First-principles data

Within r²SCAN, BeAl2S4 (I-4) is found to have a density ρ of 2.37 g/cm^3, a formation energy ΔEcp relative to the most competing phases of 8 meV/atom and a cohesive energy (E_coh) of 4.50 eV/atom.
Sc2PCl2 (R-3m) was studied in vdW-DF3-opt2, where its density ρ equals 3.06 g/cm^3, its formation energy ΔEcp relative to the most competing phases equals -53 meV/atom and its density of states at the Fermi level equals 0.29 per eV per atom.